[optPBE-vdW] monoclinic CsRbH₄As₂ (#6): CBM effective mass = 0.33 m_0